Calculated properties

When amorphous hafnium aluminum oxide (Al/(Hf+Al) = 0.33) is calculated with r2SCAN (remark: a learned potential made the glass), the dielectric constant κ (static) is 15.463.